- Ta6O13(TeO3)2 (space group P63/m), Ta on Te's site, in the growth that favours it most: r2SCAN+rVV10 with HSE06 band edges (remark: further charges may be stable) formation energy (EF = Eg/2) 0.68 eV
- Ag3AsSe4 (space group No. 121): HSE06 + SOC intrinsic a-axis conductivity normalised by the relaxation time τ at 300 K 2.5e-05 ×10¹⁸ per Ω m s, intrinsic a-axis conductivity normalised by the relaxation time τ at 600 K 0.017 ×10¹⁸ per Ω m s, intrinsic a-axis conductivity normalised by the relaxation time τ at 900 K 0.20 ×10¹⁸ per Ω m s, intrinsic c-axis conductivity normalised by the relaxation time τ at 300 K 2.6e-05 ×10¹⁸ per Ω m s, intrinsic c-axis conductivity normalised by the relaxation time τ at 600 K 0.018 ×10¹⁸ per Ω m s, intrinsic c-axis conductivity normalised by the relaxation time τ at 900 K 0.19 ×10¹⁸ per Ω m s
- Fe6ZnInN2 (space group R-3m): r2SCAN + SOC MCA constant 1.13 MJ/m³, anisotropy energy E_ani 0.14 meV per magnetic atom
- FeMgLa2C (space group No. 123): r2SCAN + SOC MCA constant -1.05 MJ/m³, anisotropy energy E_ani -0.74 meV per magnetic atom
- Ba2Cu2O5 (space group Pna21): r2SCAN + SOC (remark: The undoped crystal's own electrons and holes change the coefficient by 10 μV/K or more up to 10¹⁹ per cm³ at 900 K, and the second set's often at heavier doping and lower temperature too. Those values, of which some even have their sign reversed, hang on the gap, and on giving electrons and holes the same relaxation time. r2SCAN usually makes a gap too narrow; The holes are so heavy that they may hop rather than move in bands, which the calculation assumes) 600 K intrinsic carrier concentration 8.6e+15 cm^-3
- SrMnSbF (space group P4/nmm): r²SCAN Néel point 147 K, mean-field ordering temperature 746 K, spin-wave bandwidth 86 meV, maximum magnon propagation speed 23 km/s
- Na4IrO5 (space group P-1): r²SCAN Vzz(Ir) -19.0 ×10²¹ V/m², η of the EFG at Ir 0.36, absolute value of eQV_zz/h at the iridium nucleus 375 MHz, highest zero-field quadrupole resonance frequency of the Ir nuclei 191 MHz
- CuZn (110)/LiCl (001) stack: r2SCAN+rVV10 interface spacing 3.29 Å
- AgMoS2O8 (space group No. 12): r2SCAN+U shifted to the HSE06 gap refractive index n at 27° from [100] (λ = 589 nm) 1.81, refractive index at 589 nm for light polarized along b 1.81, principal refractive index at 589 nm (axis inclined 27° to c) 1.84
- Co6OF11 (space group No. 8): r2SCAN+U shifted to the HSE06 gap photon energy at which the direct absorption coefficient reaches 10 μm⁻¹ 3.38 eV
- In2CuAgTe2Se2 (space group No. 5): r2SCAN+rVV10 one-dimensional rms displacement of Ag atoms at 298 K 0.174 Å, one-dimensional rms displacement of Cu atoms at 298 K 0.153 Å, one-dimensional rms displacement of In atoms at 298 K 0.127 Å, one-dimensional rms displacement of Te atoms at 298 K 0.124 Å, one-dimensional rms displacement of Se atoms at 298 K 0.124 Å
- In5S8 (space group F-43m): r²SCAN Pugh's ratio B/G 3.98